Q: What does r²SCAN+rVV10 with HSE06 band edges give for a film of F-43m InAs(110) on Pnma LaYO₃(001)?
A: The valence band offset of InAs with respect to LaYO₃ is 2.13 eV and the conduction band offset of InAs with respect to LaYO₃ is -3.94 eV.